Calculated properties

When the (100) surface plane of Zr₂Co₆B (zirconium cobalt boride) in Fm3̄m, no. 225 (half a layer of Co termination above Co₄B) is calculated with r2SCAN meta-GGA, the work function is 4.49 eV. We ran HSE06 on a learned potential's paths on Zn hopping between interstitial positions in 6H-ZnS (ion charge: 2, path: the easiest) and found that its migration barrier is 0.68 eV. When Bi vacancy in Bi2Si3O9 in P63/m (in the growth that favours it most) is calculated with r2SCAN with HSE06 band edges (remark: further charges may be stable), the formation energy with Fermi level in mid gap is 3.44 eV. When the (100) surface plane of Na₄P₄O₈N₄H₄·2H₂O in C2/c, no. 15 (half a layer of Na₂H₂ termination above O, from the bulk band edges) is calculated with r2SCAN meta-GGA, the ionization energy is 5.93 eV. We ran r2SCAN meta-GGA on the (100) surface plane of Sr₂BiV₃O₁₁ (strontium bismuth vanadium oxide) in P1̄, no. 2 (half a layer of O termination above O, half a layer of O and V) and found that its filled surface states above valence top is 0.19 eV and its tensile surface stress averaged over directions is 1.0 N/m. When the (100) surface plane of Ba₃Zr₂MoO₉ (barium zirconium molybdenum oxide) in C2/m, no. 12 (half a layer of O termination above BaZrO) is calculated with r2SCAN+U, the calculated gap at face is 0.62 eV. We ran r2SCAN meta-GGA on a dilute Cu solute in Mo2C in P-31m (remark: it replaces Mo) and found that its heat of solution at saturation is 1.35 eV and its change of volume is -1.9 Å³ per solute atom. We ran HSE06 hybrid DFT on Hᵢ in BaMgTe₂ (barium magnesium telluride) in Pnma, no. 62 and found that its transition level above valence band (+1/-1) is 0.85 eV and its transition level below conduction band (+1/-1) is 1.10 eV. When the (10-11) surface of KAsF6 in R-3m (ending in half a plane of K over 2 F) is calculated with r2SCAN meta-GGA, the calculated gap at face is 6.36 eV. When the (010) surface plane of Ca₂CuF₈ (calcium copper fluoride) in C2/m, no. 12 (2 F termination above Ca₂CuF₄, from the bulk band edges) is calculated with r2SCAN meta-GGA, the ionization energy is 8.93 eV. When the (111) surface of CuPO3F in P-1 (ending in OF over Cu) is calculated with r2SCAN meta-GGA, the empty surface states below conduction bottom is 0.53 eV and the tensile surface stress averaged over directions is 0.7 N/m. We ran HSE06 hybrid DFT on the V(La)-Hᵢ associate in hexagonal La₂O₃ (remark: the host may rearrange around v_La–H_i(+1)) and found that its net spin moment (charge +1) is 1 μB.